First-principles data

## tetragonal Zn₄HgSe₅ [I4̄]
r2SCAN+rVV10 results
shear modulus G: 26 GPa
Young's modulus E: 68 GPa

## Nb2AsP [Pmn21]
DFT (r2SCAN) results
shear modulus G: 72.3 GPa
Young's modulus E: 187 GPa

## triclinic calcium acetylide [P1̄]
DFT (r2SCAN) results
shear modulus G: 34 GPa
Young's modulus E: 88 GPa

## brannerite-type magnesium metavanadate [C2/m]
DFT (r2SCAN) results
shear modulus G: 39 GPa
Young's modulus E: 96 GPa

## VCo3Zn2 [P-3m1]
DFT (r2SCAN) results
shear modulus G: 87 GPa
Young's modulus E: 222 GPa

## Sc2HfSi3O11 [Pn-3]
DFT (r2SCAN) results
shear modulus G: 117 GPa
Young's modulus E: 300 GPa

## monoclinic Ti₇Ga₂O₆ [C2/m]
DFT (r2SCAN) results
shear modulus G: 103 GPa
Young's modulus E: 259 GPa

## triclinic lithium iron(III) diphosphate [P1̄]
r2SCAN+U results
shear modulus G: 85 GPa
Young's modulus E: 211 GPa

## tetragonal FeLaN₂ [I4̄2d]
DFT (r2SCAN) results
shear modulus G: 40 GPa
Young's modulus E: 107 GPa

## tetragonal UNiO₄ [I4₁md]
r2SCAN+U results
shear modulus G: 49 GPa
Young's modulus E: 131 GPa

## monoclinic Al₂O₈P₂ [C2/c]
DFT (r2SCAN) results
shear modulus G: 41 GPa
Young's modulus E: 107 GPa
experiment: Al2O8P2 (berlinite, P3121): shear modulus = 33 GPa (298 K, isotropic average, constant electric field)

## orthorhombic FeNb₂ [Pmmm]
DFT-PBEsol results
shear modulus G: 55 GPa
Young's modulus E: 152 GPa